First-principles data

UBeB₁₂ (space group F4̄3m, no. 216) was studied in r²SCAN, where its attenuation length at a wavelength of 30.4 nm from time-dependent DFT equals 31.3 nm, its attenuation length at a wavelength of 58.4 nm from time-dependent DFT equals 6.8 nm, its reflectance at a wavelength of 30.4 nm from time-dependent density functional theory equals 1.96 % and its reflectance at a wavelength of 58.4 nm from time-dependent density functional theory equals 33.0 %.
Within LDA, MgS₂ (space group P4̄2₁m, no. 113) is found to have an attenuation length at a wavelength of 30.4 nm from time-dependent DFT of 422.6 nm, an attenuation length at a wavelength of 58.4 nm from time-dependent DFT of 19.9 nm, a reflectance at a wavelength of 30.4 nm from time-dependent density functional theory of 0.15 %, a reflectance at a wavelength of 58.4 nm from time-dependent density functional theory of 7.2 % and a 1/e absorption depth at 30.4 nm normalised to that at 58.4 nm of 21.2.
Within LDA, MgBeAlCl₇ (space group R3, no. 146) is found to have an attenuation length at a wavelength of 30.4 nm from time-dependent DFT of 435.1 nm, an attenuation length at a wavelength of 58.4 nm from time-dependent DFT of 15.7 nm, a reflectance at a wavelength of 30.4 nm from time-dependent density functional theory of 0.19 %, a reflectance at a wavelength of 58.4 nm from time-dependent density functional theory of 5.0 % and a 1/e absorption depth at 30.4 nm normalised to that at 58.4 nm of 27.8.
Within LDA, elpasolite CLLC (space group Fm3̄m, no. 225) is found to have an attenuation length at a wavelength of 30.4 nm from time-dependent DFT of 114.5 nm, an attenuation length at a wavelength of 58.4 nm from time-dependent DFT of 11.4 nm, a reflectance at a wavelength of 30.4 nm from time-dependent density functional theory of 0.44 %, a reflectance at a wavelength of 58.4 nm from time-dependent density functional theory of 8.2 % and a 1/e absorption depth at 30.4 nm normalised to that at 58.4 nm of 10.0.
Ir₃Pt₂Be₃ (space group P4/mmm, no. 123) was studied in r²SCAN, where its attenuation length at a wavelength of 30.4 nm from time-dependent DFT equals 14.7 nm, its attenuation length at a wavelength of 58.4 nm from time-dependent DFT equals 4.9 nm, its reflectance at a wavelength of 30.4 nm from time-dependent density functional theory equals 1.91 % and its reflectance at a wavelength of 58.4 nm from time-dependent density functional theory equals 27.7 %.
Within LDA, TaV₄C₅ (space group I4/m, no. 87) is found to have an attenuation length at a wavelength of 30.4 nm from time-dependent DFT of 11.1 nm, an attenuation length at a wavelength of 58.4 nm from time-dependent DFT of 5.5 nm, a reflectance at a wavelength of 30.4 nm from time-dependent density functional theory of 1.23 % and a reflectance at a wavelength of 58.4 nm from time-dependent density functional theory of 31.0 %.
Within LDA, MoTc3AlB4 (space group Pmm2) is found to have an attenuation length at a wavelength of 30.4 nm from time-dependent DFT of 13.7 nm, an attenuation length at a wavelength of 58.4 nm from time-dependent DFT of 6.2 nm, a reflectance at a wavelength of 30.4 nm from time-dependent density functional theory of 0.87 % and a reflectance at a wavelength of 58.4 nm from time-dependent density functional theory of 32.5 %.
plutonium tetrachloride (space group I4₁/amd, no. 141) was studied in LDA, where its attenuation length at a wavelength of 30.4 nm from time-dependent DFT equals 48.3 nm, its attenuation length at a wavelength of 58.4 nm from time-dependent DFT equals 9.1 nm, its reflectance at a wavelength of 30.4 nm from time-dependent density functional theory equals 0.56 %, its reflectance at a wavelength of 58.4 nm from time-dependent density functional theory equals 10.7 % and its 1/e absorption depth at 30.4 nm normalised to that at 58.4 nm equals 5.3.
Within LDA, GdAsP₄ (space group P2₁/m, no. 11) is found to have an attenuation length at a wavelength of 30.4 nm from time-dependent DFT of 50.4 nm, an attenuation length at a wavelength of 58.4 nm from time-dependent DFT of 27.9 nm, a reflectance at a wavelength of 30.4 nm from time-dependent density functional theory of 0.42 %, a reflectance at a wavelength of 58.4 nm from time-dependent density functional theory of 5.2 % and a 1/e absorption depth at 30.4 nm normalised to that at 58.4 nm of 1.8.
AlPS4 (space group P222) was studied in LDA, where its attenuation length at a wavelength of 30.4 nm from time-dependent DFT equals 382.2 nm, its attenuation length at a wavelength of 58.4 nm from time-dependent DFT equals 20.8 nm, its reflectance at a wavelength of 30.4 nm from time-dependent density functional theory equals 0.19 %, its reflectance at a wavelength of 58.4 nm from time-dependent density functional theory equals 7.4 % and its 1/e absorption depth at 30.4 nm normalised to that at 58.4 nm equals 18.3.
Within LDA, NbTc (space group Pm3̄m, no. 221) is found to have an attenuation length at a wavelength of 30.4 nm from time-dependent DFT of 8.5 nm, an attenuation length at a wavelength of 58.4 nm from time-dependent DFT of 6.5 nm, a reflectance at a wavelength of 30.4 nm from time-dependent density functional theory of 2.54 % and a reflectance at a wavelength of 58.4 nm from time-dependent density functional theory of 28.6 %.
Within LDA, TaBeB (space group P-6m2) is found to have an attenuation length at a wavelength of 30.4 nm from time-dependent DFT of 9.0 nm, an attenuation length at a wavelength of 58.4 nm from time-dependent DFT of 8.8 nm, a reflectance at a wavelength of 30.4 nm from time-dependent density functional theory of 1.88 % and a reflectance at a wavelength of 58.4 nm from time-dependent density functional theory of 39.8 %.